Computed values

isolated C adatom on clean Ta-terminated θ-TaN(0001) | rev-vdW-DF2 | shortest distance to an Ta atom at the transition state of the lowest-barrier hop: 1.99 Å | transition-state height above the clean surface's topmost atom, for the lowest-barrier hop: 1.25 Å | q_Bader at the saddle point of the easiest hop: -1.34 e | magnitude of the adatom's Hirshfeld magnetic moment (spin only) at the easiest hop's transition state: 0.00 μB
isolated Ti adatom on Ta(110) | r2SCAN+rVV10 (remark: functionals disagree on its spin) | shortest distance to an Ta atom at the transition state of the lowest-barrier hop: 2.61 Å | transition-state height above the clean surface's topmost atom, for the lowest-barrier hop: 2.07 Å | q_Bader at the saddle point of the easiest hop: 0.54 e | magnitude of the adatom's Hirshfeld magnetic moment (spin only) at the easiest hop's transition state: 1.71 μB
a single W adatom on one layer of pseudomorphic Ta on W(110) | r2SCAN+rVV10 (remark: the added element's arrangement is assumed) | shortest distance to an Ta atom at the most stable adsorption site: 2.51 Å | perpendicular height over the clean surface's highest atom, in the most favorable site: 1.87 Å | QTAIM (Bader) charge at the minimum-energy site: -0.61 e | magnitude of the Hirshfeld atomic spin population N↑ − N↓ of the adatom at the minimum-energy site: 0.00 μB